DFT results

Q: What does DFT (r2SCAN) give for the neutral Sr vacancy in tetragonal SrIrSi (space group P4/nmm, #129) (24-atom cell)?
A: The near-Fermi-level density of states (DOS, window half-width ≈ 0.4 eV) is 0.474 states/eV per atom.